Crystal	Space group	experimental value	Theory	Result
ilmenite-type CuVO$_3$	R$\bar{3}$, No. 148	-	r2SCAN+rVV10	density 5.53 g/cm³; energy above competing phases -21 meV/atom; cohesive energy 5.49 eV/atom
TiRhGa	P6$_3$/mmc, No. 194	-	r2SCAN+rVV10	density 8.48 g/cm³; cohesive energy 5.39 eV/atom; states at Fermi level 0.346 per eV per atom
BaLaRh$_4$	F$\bar{4}$3m, No. 216	-	DFT (r2SCAN)	density 9.85 g/cm³; energy above competing phases 10 meV/atom; cohesive energy 5.06 eV/atom; states at Fermi level 0.74 per eV per atom
La3TiO	Pm-3m	-	r2SCAN+rVV10	density 6.19 g/cm³; energy above competing phases 132 meV/atom; cohesive energy 5.21 eV/atom; states at Fermi level 0.71 per eV per atom
Sr$_3$(BO$_3$)P	P6$_3$/mmc, No. 194	-	r2SCAN+rVV10	density 3.88 g/cm³; energy above competing phases -41 meV/atom; cohesive energy 5.64 eV/atom
Ca$_2$In$_2$O$_5$	Pnma, No. 62	-	DFT (r2SCAN)	density 5.07 g/cm³; energy above competing phases 70 meV/atom; cohesive energy 4.98 eV/atom
Mg3IrO6	R-3	-	DFT (r2SCAN)	density 5.54 g/cm³; cohesive energy 5.00 eV/atom
Ho$_3$Ni$_6$Al$_2$	Im$\bar{3}$m, No. 229	-	DFT (r2SCAN)	density 8.71 g/cm³; energy above competing phases -24 meV/atom; states at Fermi level 0.53 per eV per atom
MgInCrS$_4$	Imma, No. 74	-	DFT (r2SCAN)	density 3.67 g/cm³; energy above competing phases 24 meV/atom; cohesive energy 3.90 eV/atom
YZnPO	R$\bar{3}$m, No. 166	-	DFT (r2SCAN)	density 5.09 g/cm³; energy above competing phases -39 meV/atom; cohesive energy 5.04 eV/atom
La11Mg9Co4	Cmmm	-	DFT (r2SCAN)	density 4.83 g/cm³; energy above competing phases 59 meV/atom; cohesive energy 3.28 eV/atom; states at Fermi level 0.71 per eV per atom
Ag5GaSn	C2/c	-	DFT (r2SCAN)	density 9.42 g/cm³; energy above competing phases 38 meV/atom; cohesive energy 2.89 eV/atom; states at Fermi level 0.27 per eV per atom
Fe$_{13}$Si$_3$	Pm$\bar{3}$m, No. 221	-	DFT (r2SCAN)	density 7.43 g/cm³; energy above competing phases 17 meV/atom; cohesive energy 4.82 eV/atom; states at Fermi level 0.72 per eV per atom
cubic GeTe	Fm-3m	density = 6.14 g/cm³ (halite); GeTe (R3m): cohesive energy = 589 kJ/mol (heats of formation)	DFT (r2SCAN)	density 6.23 g/cm³; energy above competing phases 70 meV/atom; cohesive energy 3.07 eV/atom
In$_4$GeS$_3$	I4/mmm, No. 139	-	DFT (r2SCAN)	density 5.89 g/cm³; energy above competing phases 102 meV/atom; cohesive energy 3.22 eV/atom; states at Fermi level 0.24 per eV per atom
Ce3Pt8Au	R3m	-	DFT (r2SCAN)	density 15.91 g/cm³; energy above competing phases -28 meV/atom; cohesive energy 6.07 eV/atom; states at Fermi level 0.98 per eV per atom